Calculated properties

* trigonal IrAgNaF6 (P-31c): r²SCAN m_e* in the ab plane 13 mₑ, c-axis electron effective mass 16 mₑ
* tetragonal GaCuGeS4 (I-4): r²SCAN m_e* in the ab plane 0.39 mₑ, c-axis electron effective mass 0.48 mₑ
* LiCaMoO4Cl (P21/m): r²SCAN c-axis electron effective mass 2.0 mₑ, electron mass parallel to the b-axis 4.2 mₑ, electron effective mass along a 38 mₑ
* trigonal OsLiNaBr6 (P-31c): r2SCAN+rVV10 m_e* in the ab plane 12 mₑ, c-axis electron effective mass 5.7 mₑ